Computed values

Formula; System; Method; Remark; LTC at 300 K with the defect modelled solely by its mass difference ΔM [W/m·K]
3C-carborundum; Ba dopant on a Si site, charge +2, 4 unpaired electrons, no free-carrier scattering, 1e20 defects/cm³; PBEsol (partly with r2SCAN force constants) + T-matrix and Boltzmann transport; "the same calculation in r2SCAN missed its lab check on dopants that give free carriers; leaves out scattering by the defect's spin or reorientation; may not be converged in the phonon mesh"; 183